crystal	system	functional	remark	log10[uptake rate on Cu(111) / uptake rate on SiOCH] at 150 °C	log10[uptake rate on Cu(111) / uptake rate on SiOCH] at 250 °C	log10[uptake rate on Cu(111) / uptake rate on SiOCH] at 350 °C
clean Cu(111) vs. methylated amorphous SiO₂ as a proxy for SiOCH, with Si-CH₃ and OH densities of 2.8 and 1.4 nm⁻²	initial uptake of pentakis(dimethylamido)tantalum after the inhibitor (dimethylamino)trimethylsilane (100 Pa; a full layer wherever it stays), precursor at 10 Pa	transition-state theory on r²SCAN+rVV10 (no better than guessing on published processes)	this method missed its lab check on sticking probabilities; first steps on ideal surfaces, not a film's selectivity; one patch of a glass that a learned potential made; the slab may have a lower form; this approach missed its lab check on selectivity; uptake on Cu(111) may be too high	8.2	7.8	7.3